rhombohedral NaSn2As2 (R-3m, no. 166) was studied in optB88-vdW, where its density of states within about 0.2 eV of the Fermi energy equals 0.340 states/eV per atom.